DFT results

SnBa3O [Imma, no. 74] by HISS+SOC (remark: doubtful: the k-points may have missed a band edge, or a crossing of bands) → computed minimum direct band gap 0.435 eV
ordered ZnTe0.25S0.75 [P63mc, no. 186] by PET-OMat-S (machine-learned potential) → formation energy -0.70 eV atom⁻¹
InCuBaSi2 [I-4m2, no. 119], lattice fixed to that of BaCuAlSi2 by PBEsol (remark: without LO-TO splitting) → highest phonon wavenumber at q = 0 (without LO–TO splitting) 435 1/cm
NbPd5Zn [P4/mmm] by PET-OMat-S (machine-learned potential) → C44 72.45 GPa, νH 0.322, aggregate compressional wave velocity VP 4.671 km s⁻¹, transverse wave speed cT in a polycrystalline solid 2.395 km s⁻¹, θD from the mean sound velocity 316.0 K
iron vanadate [F222, no. 22], lattice fixed to that of FeNbO4 by HSE06 → computed band gap Eg 1.42 eV [measured: unstrained FeVO4 (P-1): optical gap 2.1 eV]
Cd2N2SeS5 [P1, no. 1] by r2SCAN (remark: doubtful: it includes the strain energy of another functional's geometry) → alloy formation enthalpy from the R-3 parent compounds CdNSe3 and CdNS3 -0.874 meV/atom
Be3HgS2Se2 [Pmm2, no. 25], -0.8% (001) biaxial strain by PBEsol → average volume per atom 17.8 Å³/atom
Zn4CdSeTe4 [R3m, no. 160] by PET-OMAD-S+D3(BJ) (machine-learned potential) → C44 18.01 GPa, νH 0.325, aggregate compressional wave velocity VP 3.701 km s⁻¹, transverse wave speed cT in a polycrystalline solid 1.883 km s⁻¹, θD from the mean sound velocity 209.5 K
Rb2CaMgAs2 [P-4m2] by N12 → C33 30.24 GPa, C44 10.71 GPa, νH 0.233, aggregate compressional wave velocity VP 3.484 km s⁻¹, transverse wave speed cT in a polycrystalline solid 2.057 km s⁻¹, θD from the mean sound velocity 216.1 K
Cs2SCl6 [Fm-3m] by PBEsol (remark: without LO-TO splitting) → highest phonon wavenumber at q = 0 (without LO–TO splitting) 345 1/cm
AlCu [P4/mmm, no. 123] by MACE-MPA-0 (machine-learned potential) (remark: doubtful: it relaxed to a cell whose proportions differ from the given one's by over 8%; without LO-TO splitting) → highest phonon wavenumber at q = 0 (without LO–TO splitting) 241 1/cm
Ga3AlAs2Bi2 [Pmm2, no. 25] by r2SCAN → formation energy -0.19 eV atom⁻¹
ordered Sc0.75In0.25N [Pm-3m, no. 221], ε_[111] = -3%, uniaxial by PBEsol → average volume per atom 11.3 Å³/atom
ordered Mg0.5Zn0.5O [P4/mmm, no. 123], ε_[110] = -3%, uniaxial by PET-MAD-S 1.6 (machine-learned potential) → strain energy Es 6.164 meV/atom, uniaxial normal stress (compression negative) -7.230 GPa
MoNbSi4C6 [Pmm2, no. 25] by SCAN → density of electronic states g(E) within roughly 0.4 eV on either side of the Fermi level 0.270 states/eV per atom
BiZnAsO [R-3m] by SevenNet-0 (machine-learned potential) → wavenumber of the lowest-lying optical phonon at the Brillouin zone centre (negative if imaginary) 32.00 1/cm
TlSeO3F [P21/m, no. 11] by N12 → hole eff. mass (directional harmonic avg.) 1.577 mₑ
AlGa2AsP4 [Amm2, no. 38] by HSE06 → computed band gap Eg 0.00 eV
GeSi8C [R3m, no. 160] by HSE06 → average volume per atom 18.4 Å³/atom
Zn2SrO3 [Immm, no. 71], -3% (001) biaxial strain by r2SCAN → strain energy Es 15.27 meV/atom, direction-averaged in-plane stress σip (positive for tension) -6.547 GPa
Lu2YBiO6 [R3] by rev-vdW-DF2 → average electron effective mass 1.27 mₑ
Ag2La2O5 [C2/m, no. 12], pressurized to 4 GPa by r2SCAN → unit-cell parameter a 12.84 Å, cell length b 4.211 Å, lattice parameter c 5.175 Å, density ρ 7.235 g/cc, mean nearest-neighbor separation 2.145 Å, minimum first-shell distance around Ag 2.071 Å
Rh3Sc2Ca [P4/mmm, no. 123] by PBEsol → wavenumber of the lowest-lying optical phonon at the Brillouin zone centre (negative if imaginary) 81.48 1/cm
Ta2TiSi2 [P4/mbm, no. 127] by PET-MAD-S 1.6 (machine-learned potential) → G_Hill 127.6 GPa, VRH Young's modulus 305.8 GPa, C11 337.9 GPa, C12 82.78 GPa, C13 86.69 GPa, C33 335.1 GPa
CuNCO [Cmcm, no. 63] by HSE06+D3(BJ) → average electron effective mass 0.60 mₑ
OsLuSi3 [I4mm, no. 107], lattice fixed to that of LaOsSi3 by MACE-MPA-0 (machine-learned potential) (remark: without LO-TO splitting) → highest phonon wavenumber at q = 0 (without LO–TO splitting) 375 1/cm
Ru5NiTi [P4/mmm, no. 123] by PET-OMat-S (machine-learned potential) → B0 220 GPa
Co4NiTa [F-43m, no. 216] by PBEsol → density of electronic states g(E) within roughly 0.2 eV on either side of the Fermi level 1.720 states/eV per atom, spin polarization P close to the Fermi level -66.03 %, G_Hill 100.7 GPa, VRH Young's modulus 264.8 GPa, C11 370.2 GPa, C12 172.6 GPa
NiIrMo2 [P4/mmm, no. 123] by HSE06 (remark: doubtful: it includes the strain energy of another functional's geometry) → formation energy -0.10 eV atom⁻¹
LiMgHgP [F-43m] by HSE06 → density ρ 5.994 g/cc, mean nearest-neighbor separation 2.870 Å, unit-cell parameter a 6.628 Å, average distance from the P site to its 8 nearest neighbors 2.870 Å
Sc2S [P-3m1, no. 164] by vdW-DF-cx → computed band gap Eg 0.00 eV
Nb2SrBa3O9 [P-3m1, no. 164] by HSE06+BSE → Eb (lowest direct exciton) 0.733 eV, lowest bright exciton energy 3.957 eV, refractive index at 589 nm including excitonic effects 2.204